First-principles data

When a surface Hf atom (bonded to 6 O, and to O of the adsorbate; 1.9 Å below the adsorbate-free surface's top heavy atom; one of 2 alike) beside intact adsorbed tricarbonyl(1,3-cyclohexadiene)ruthenium on hydroxylated m-HfO2(-111) slab with 2.3 singly coordinated and 2.3 bridge-bonded OH groups per nm² of surface (coverage = 0.76/nm2) is calculated with PBEsol ΔSCF on r2SCAN+rVV10 geometries (remark: its lab check passed, but had no case like this; its calibration, in a metal, may not carry over; less sure for a transition metal in a compound), the Hf 4f7/2 core-level binding energy (CLBE, from the surface's pre-adsorption vacuum level, aligned to one measured peak) is 21.17 eV.